Calculated properties

SiO2/Si0.75Ge0.25(110) system with the in-plane lattice parameter fixed to that of Si, Si dangling bond (backed by two O and one Si) with B in place of the Si (charge 0; 1.1 Å into the amorphous SiO2 from the interface; nearest its centre are B at 0.0 Å, O at 1.4 Å and O at 1.4 Å) in a stack by PBEsol on HSE06 geometries (remark: atoms' shifts narrowly missed their lab check; one small model of the interface) → initial-state O 1s binding-energy shift caused by the defect (one atom 4.0 Å from the defect's centre, the higher in value of 2 sorts there) 0.15 eV, initial-state O 1s binding-energy shift caused by the defect (one atom 4.1 Å from the defect's centre) -0.03 eV
a-HfO2-coated a-In2O3, O vacancy with added N (charge +4; spin moment 1 μB; 0.3 Å into the amorphous In2O3 from the interface; nearest its centre are N at 0.0 Å, O at 1.3 Å and O at 1.4 Å) in a stack by PBEsol on HSE06 geometries (remark: atoms' shifts narrowly missed their lab check; one small model of the interface; includes a wider rearrangement of the stack; atoms move off their sites) → initial-state O 1s binding-energy shift caused by the defect (mean over 2 atoms 2.8 Å from the defect's centre, the higher in value of 2 sorts there) 0.85 eV, initial-state O 1s binding-energy shift caused by the defect (one atom 3.0 Å from the defect's centre) 0.25 eV, initial-state Hf 4f binding-energy shift caused by the defect (one atom 3.1 Å from the defect's centre) 0.61 eV, initial-state In 3d binding-energy shift caused by the defect (one atom 3.1 Å from the defect's centre, the lower in value of 2 sorts there) 0.30 eV, initial-state In 3d binding-energy shift caused by the defect (one atom 3.1 Å from the defect's centre, the higher in value of 2 sorts there) 0.86 eV, initial-state O 1s binding-energy shift caused by the defect (one atom 3.4 Å from the defect's centre) 0.43 eV
amorphous ZrO2 on amorphous SiO2, interstitial H (charge +1; 2.0 Å into the amorphous SiO2 from the interface; nearest its centre are H at 0.0 Å, O at 1.0 Å and Si at 2.3 Å) in a stack by PBEsol on HSE06 geometries (remark: atoms' shifts narrowly missed their lab check; one small model of the interface) → initial-state O 1s binding-energy shift caused by the defect (one atom 3.3 Å from the defect's centre, the 4th highest in value of 4 sorts there) 0.22 eV, initial-state O 1s binding-energy shift caused by the defect (one atom 3.3 Å from the defect's centre, the 3rd highest in value of 4 sorts there) 0.29 eV, initial-state O 1s binding-energy shift caused by the defect (one atom 3.3 Å from the defect's centre, the 2nd highest in value of 4 sorts there) 0.46 eV, initial-state O 1s binding-energy shift caused by the defect (one atom 3.3 Å from the defect's centre, the highest in value of 4 sorts there) 0.55 eV, initial-state Si 2p binding-energy shift caused by the defect (one atom 3.4 Å from the defect's centre) 0.31 eV, initial-state O 1s binding-energy shift caused by the defect (one atom 3.4 Å from the defect's centre) 0.35 eV
SiO2 layer on the 4H-SiC(1-100) surface, interstitial C (charge +2; 1.6 Å into the amorphous SiO2 from the interface; nearest its centre are C at 0.0 Å, O at 1.1 Å and C at 1.3 Å) in a stack by PBEsol on HSE06 geometries (remark: atoms' shifts narrowly missed their lab check; one small model of the interface; includes a wider rearrangement of the stack; atoms move off their sites) → initial-state O 1s binding-energy shift caused by the defect (one atom 1.1 Å from the defect's centre) 2.42 eV, initial-state C 1s binding-energy shift caused by the defect (one atom 1.3 Å from the defect's centre) -0.47 eV, initial-state Si 2p binding-energy shift caused by the defect (one atom 2.6 Å from the defect's centre) 0.86 eV, initial-state O 1s binding-energy shift caused by the defect (one atom 2.8 Å from the defect's centre) 1.00 eV, initial-state Si 2p binding-energy shift caused by the defect (one atom 2.8 Å from the defect's centre) 0.75 eV, initial-state O 1s binding-energy shift caused by the defect (one atom 2.9 Å from the defect's centre, the 3rd highest in value of 3 sorts there) 0.57 eV
SiO2 on Si(110), Si dangling bond (backed by three O) with B in place of the Si (charge 0; 4.1 Å into the amorphous SiO2 from the interface; nearest its centre are B at 0.0 Å, O at 1.4 Å and O at 1.4 Å) in a stack by PBEsol on HSE06 geometries (remark: atoms' shifts narrowly missed their lab check; one small model of the interface) → initial-state O 1s binding-energy shift caused by the defect (one atom 1.4 Å from the defect's centre, the lower in value of 2 sorts there) 0.08 eV, initial-state O 1s binding-energy shift caused by the defect (mean over 2 atoms 1.4 Å from the defect's centre, the higher in value of 2 sorts there) 0.16 eV, initial-state Si 2p binding-energy shift caused by the defect (one atom 2.7 Å from the defect's centre) 0.08 eV, initial-state Si 2p binding-energy shift caused by the defect (one atom 2.8 Å from the defect's centre) 0.08 eV, initial-state Si 2p binding-energy shift caused by the defect (one atom 2.9 Å from the defect's centre) 0.03 eV, initial-state O 1s binding-energy shift caused by the defect (mean over 2 atoms 3.3 Å from the defect's centre) 0.01 eV
TaN–monoclinic HfO2–TaN junction with all three layers (001)-oriented, Al on Hf's site (3.2 Å into the monoclinic HfO2(001) from the electrode's outer plane; nearest its centre are Al at 0.0 Å, O at 1.8 Å and O at 1.8 Å) in a stack by PBEsol on r2SCAN geometries (remark: atoms' shifts narrowly missed their lab check; one small model of the interface; the stack has a lower, rebuilt form; includes a wider rearrangement of the stack; atoms move off their sites) → initial-state O 1s binding-energy shift caused by the defect (one atom 1.8 Å from the defect's centre, the lower in value of 2 sorts there) -0.23 eV, initial-state O 1s binding-energy shift caused by the defect (one atom 1.8 Å from the defect's centre, the higher in value of 2 sorts there) 0.04 eV, initial-state O 1s binding-energy shift caused by the defect (one atom 1.9 Å from the defect's centre) -0.18 eV, initial-state Hf 4f binding-energy shift caused by the defect (one atom 2.8 Å from the defect's centre) -0.52 eV, initial-state O 1s binding-energy shift caused by the defect (one atom 3.0 Å from the defect's centre) -0.32 eV, initial-state Hf 4f binding-energy shift caused by the defect (one atom 3.2 Å from the defect's centre) -0.15 eV
monoclinic HfO2(010) sandwiched between Mo(110) electrodes, interstitial O (1.5 Å outside the electrode's outer plane; nearest its centre are O at 0.0 Å, Hf at 2.1 Å and Mo at 2.2 Å) in a stack by PBEsol on r2SCAN geometries (remark: atoms' shifts narrowly missed their lab check; one small model of the interface) → initial-state O 1s binding-energy shift caused by the defect (one atom 2.8 Å from the defect's centre) 0.00 eV, initial-state O 1s binding-energy shift caused by the defect (one atom 2.9 Å from the defect's centre) 0.00 eV, initial-state Mo 3d binding-energy shift caused by the defect (one atom 3.5 Å from the defect's centre) -0.05 eV, initial-state O 1s binding-energy shift caused by the defect (mean over 2 atoms 3.5 Å from the defect's centre) 0.02 eV, initial-state O 1s binding-energy shift caused by the defect (one atom 3.6 Å from the defect's centre) -0.05 eV, initial-state Mo 3d binding-energy shift caused by the defect (one atom 3.7 Å from the defect's centre) 0.05 eV
amorphous InGaZnO4 with an amorphous SiO2 overlayer (model #2), O vacancy with added 2 H (charge +2; 1.1 Å into the amorphous SiO2 from the interface; nearest its centre are H at 1.3 Å, In at 1.4 Å and O at 1.6 Å) in a stack by PBEsol on HSE06 geometries (remark: atoms' shifts narrowly missed their lab check; one small model of the interface) → initial-state O 1s binding-energy shift caused by the defect (one atom 3.7 Å from the defect's centre) 1.40 eV, initial-state O 1s binding-energy shift caused by the defect (one atom 3.8 Å from the defect's centre) 0.93 eV, initial-state O 1s binding-energy shift caused by the defect (one atom 3.9 Å from the defect's centre) 0.79 eV, initial-state Zn 2p binding-energy shift caused by the defect (one atom 4.3 Å from the defect's centre) 0.66 eV, initial-state In 3d binding-energy shift caused by the defect (one atom 4.3 Å from the defect's centre) 0.84 eV, initial-state In 3d binding-energy shift caused by the defect (one atom 4.6 Å from the defect's centre) 0.90 eV
a-Hf0.5Zr0.5O2-coated a-SiO2, O vacancy (charge -2; 5.6 Å into the amorphous Hf0.5Zr0.5O2 from the interface; nearest its centre are Zr at 1.9 Å, Zr at 2.1 Å and O at 2.2 Å) in a stack by PBEsol on HSE06 geometries (remark: atoms' shifts narrowly missed their lab check; one small model of the interface; includes a wider rearrangement of the stack) → initial-state O 1s binding-energy shift caused by the defect (one atom 3.6 Å from the defect's centre, the higher in value of 2 sorts there) -0.10 eV, initial-state O 1s binding-energy shift caused by the defect (one atom 3.8 Å from the defect's centre) -0.34 eV, initial-state Hf 4f binding-energy shift caused by the defect (one atom 3.8 Å from the defect's centre) -0.14 eV, initial-state O 1s binding-energy shift caused by the defect (one atom 3.9 Å from the defect's centre) -0.33 eV, initial-state Zr 3d binding-energy shift caused by the defect (one atom 3.9 Å from the defect's centre) -1.11 eV
a-HfO2-coated MoS2 monolayer, interstitial H (charge +1; 5.4 Å into the amorphous HfO2 from the interface; nearest its centre are H at 0.0 Å, O at 1.0 Å and O at 1.7 Å) in a stack by PBEsol on HSE06+D3(BJ) geometries (remark: atoms' shifts narrowly missed their lab check; one small model of the interface) → initial-state O 1s binding-energy shift caused by the defect (mean over 2 atoms 2.8 Å from the defect's centre) 0.13 eV, initial-state Hf 4f binding-energy shift caused by the defect (one atom 2.9 Å from the defect's centre) 0.30 eV, initial-state O 1s binding-energy shift caused by the defect (one atom 3.0 Å from the defect's centre) 0.18 eV, initial-state Hf 4f binding-energy shift caused by the defect (one atom 3.0 Å from the defect's centre, the lower in value of 2 sorts there) 0.22 eV, initial-state Hf 4f binding-energy shift caused by the defect (one atom 3.0 Å from the defect's centre, the higher in value of 2 sorts there) 0.39 eV, initial-state O 1s binding-energy shift caused by the defect (one atom 3.1 Å from the defect's centre) 0.22 eV
a-Al2O3-coated a-InGa3Zn2O8, Sn on Ga's site with added H (charge 0; 1.1 Å into the amorphous InGa3Zn2O8 from the interface; nearest its centre are O at 1.1 Å, H at 1.9 Å and Sn at 1.9 Å) in a stack by PBEsol on HSE06 geometries (remark: atoms' shifts narrowly missed their lab check; one small model of the interface) → initial-state O 1s binding-energy shift caused by the defect (one atom 2.7 Å from the defect's centre, the higher in value of 2 sorts there) 0.04 eV, initial-state Al 2p binding-energy shift caused by the defect (one atom 3.0 Å from the defect's centre) -0.03 eV, initial-state O 1s binding-energy shift caused by the defect (mean over 2 atoms 3.2 Å from the defect's centre) -0.10 eV, initial-state Al 2p binding-energy shift caused by the defect (one atom 3.2 Å from the defect's centre) -0.07 eV, initial-state O 1s binding-energy shift caused by the defect (one atom 3.4 Å from the defect's centre, the lower in value of 2 sorts there) -0.15 eV, initial-state O 1s binding-energy shift caused by the defect (one atom 3.4 Å from the defect's centre, the higher in value of 2 sorts there) 0.01 eV
monoclinic HfO2(010) sandwiched between TiN(001) electrodes, La on Ti's site (1.0 Å outside the electrode's outer plane; nearest its centre are La at 0.0 Å, O at 2.3 Å and N at 2.4 Å) in a stack by PBEsol on r2SCAN geometries (remark: atoms' shifts narrowly missed their lab check; one small model of the interface; the stack has a lower, rebuilt form; includes a wider rearrangement of the stack) → initial-state O 1s binding-energy shift caused by the defect (one atom 2.3 Å from the defect's centre) 0.28 eV, initial-state N 1s binding-energy shift caused by the defect (mean over 2 atoms 2.4 Å from the defect's centre) -0.44 eV, initial-state N 1s binding-energy shift caused by the defect (mean over 2 atoms 2.5 Å from the defect's centre) -0.39 eV, initial-state O 1s binding-energy shift caused by the defect (one atom 3.0 Å from the defect's centre) 0.36 eV, initial-state Ti 2p binding-energy shift caused by the defect (mean over 3 atoms 3.1 Å from the defect's centre) -0.09 eV, initial-state O 1s binding-energy shift caused by the defect (one atom 3.1 Å from the defect's centre, the lower in value of 2 sorts there) -0.08 eV